Simulation summary

formula; symmetry; method; result
tetragonal Sr2Pd4SnSi3; P-4m2, #115; DFT (r2SCAN); "mean Bader basin volume (Sr) 17.7 Å³; mean Bader basin volume (Pd) 21.8 Å³; mean Bader basin volume (Sn) 21.1 Å³; mean Bader basin volume (Si) 17.5 Å³"
tetragonal V4NiPt5; P4/mmm, #123; DFT (r2SCAN); "mean Bader basin volume (V) 9.7 Å³; mean Bader basin volume (Ni) 10.5 Å³; mean Bader basin volume (Pt) 18.0 Å³"
SrCa4Pd5; P4/mmm; DFT (r2SCAN); "mean Bader basin volume (Sr) 18.9 Å³; mean Bader basin volume (Ca) 13.5 Å³; mean Bader basin volume (Pd) 29.9 Å³"
trigonal K3PaGe2O8; P-3m1, #164; DFT (r2SCAN); "mean Bader basin volume (K) 19.4 Å³; mean Bader basin volume (Pa) 15.4 Å³; mean Bader basin volume (Ge) 8.4 Å³; mean Bader basin volume (O) 17.1 Å³"
orthorhombic Sm3NS3; Pnma, #62; DFT (r2SCAN); "mean Bader basin volume (Sm) 17.8 Å³; mean Bader basin volume (N) 15.9 Å³; mean Bader basin volume (S) 29.0 Å³"
orthorhombic Y5Al2Sb2; Cmce, #64; r2SCAN+rVV10; "mean Bader basin volume (Y) 18.2 Å³; mean Bader basin volume (Al) 34.6 Å³; mean Bader basin volume (Sb) 42.7 Å³"
tetragonal GdYV2O8; I-4m2, #119; DFT (r2SCAN); "mean Bader basin volume (Gd) 13.8 Å³; mean Bader basin volume (Y) 12.1 Å³; mean Bader basin volume (V) 7.4 Å³; mean Bader basin volume (O) 15.2 Å³"
tetragonal Ti5Ga2Ge; I4/mcm, #140; DFT (r2SCAN); "mean Bader basin volume (Ti) 12.8 Å³; mean Bader basin volume (Ga) 21.1 Å³; mean Bader basin volume (Ge) 25.1 Å³"
La6Sn2Ge; Amm2; DFT (r2SCAN); "mean Bader basin volume (La) 28.8 Å³; mean Bader basin volume (Sn) 42.2 Å³; mean Bader basin volume (Ge) 34.6 Å³"
monoclinic SrHgRe2O8; C2/m, #12; r2SCAN+rVV10; "mean Bader basin volume (Sr) 17.3 Å³; mean Bader basin volume (Hg) 38.8 Å³; mean Bader basin volume (Re) 12.4 Å³; mean Bader basin volume (O) 20.0 Å³"
monoclinic BaZnTeO5; C2/c, #15; DFT (r2SCAN); "mean Bader basin volume (Ba) 23.3 Å³; mean Bader basin volume (Zn) 11.3 Å³; mean Bader basin volume (Te) 8.5 Å³; mean Bader basin volume (O) 14.4 Å³"
monoclinic MgTa5C6; C2/m, #12; DFT (r2SCAN); "mean Bader basin volume (Mg) 4.5 Å³; mean Bader basin volume (Ta) 10.7 Å³; mean Bader basin volume (C) 12.5 Å³"
rhombohedral ScBe3As3; R-3, #148; DFT (r2SCAN); "mean Bader basin volume (Sc) 10.9 Å³; mean Bader basin volume (Be) 2.6 Å³; mean Bader basin volume (As) 32.4 Å³"
BaLaMnN4; P21/m; DFT (r2SCAN); "mean Bader basin volume (Ba) 25.6 Å³; mean Bader basin volume (La) 19.0 Å³; mean Bader basin volume (Mn) 7.4 Å³; mean Bader basin volume (N) 16.5 Å³"
monoclinic C10H8N4O3S; P21, #4; r2SCAN+rVV10; "mean Bader basin volume (C) 9.5 Å³; mean Bader basin volume (H) 5.6 Å³; mean Bader basin volume (O) 18.3 Å³; mean Bader basin volume (N) 14.2 Å³; mean Bader basin volume (S) 6.8 Å³"
tetragonal Ca2IrZn3Ge4; P-4m2, #115; DFT (r2SCAN); "mean Bader basin volume (Ca) 14.1 Å³; mean Bader basin volume (Ir) 24.4 Å³; mean Bader basin volume (Zn) 16.1 Å³; mean Bader basin volume (Ge) 21.4 Å³"